DFT results

compound	case	theory	remark	result
cyclo[CCH₂CH₂CCHCH₂CHCH]* + O* → cyclo[CCCH₂CH₂CCHCH₂CH]* + OH* on Ir(100)	-	r²SCAN+rVV10//rev-vdW-DF2	not checked against measurements	reaction energy relative to isolated adsorbed species, without coadsorbate interactions -0.47 eV
α-cristobalite SiO₂(101) surface with 4.9 single silanol groups/nm²	reaction Mg-O-H* + TiCl4 → Mg-O-TiCl3* + HCl (next cycle's ligand exchange; following O-H* + MgCp2 → O-Mg(C5H5)* + CpH and then O-Mg(C5H5)* + H2O → O-Mg(OH)* + CpH; the grafted Mg is bonded to two O and one OH of the surface), calculated in a cell of 1.63 square nanometers	HSE06-D3(BJ)//r²SCAN+rVV10	not checked against measurements; the reference surface relaxed to a lower form; the starting fragment isn't quite the equation's	ΔE from infinitely separated reactants to infinitely separated products -0.62 eV; energy of reaction ΔEr at the most favourable site studied (reactants and products both separated) -0.73 eV; relative energy of the adsorbed product state before desorption (separated reactants = 0) -1.03 eV; desorption energy E_des of the gaseous product 0.41 eV
reaction Hf(N(CH3)2)3Cp(NH)* + H* → Hf(N(CH3)2)2Cp(NH)* + HN(CH3)2* on Hf/N-terminated HfN(100)	-	RPBE//rev-vdW-DF2	this method puts whole depositions too far uphill	reaction energy relative to isolated adsorbed species, without coadsorbate interactions -0.19 eV
the reaction CHC* → C2* + H* on Al/Ru-terminated RuAl(110)	-	RPBE//rev-vdW-DF2	not checked against measurements	reaction energy relative to isolated adsorbed species, without coadsorbate interactions 0.38 eV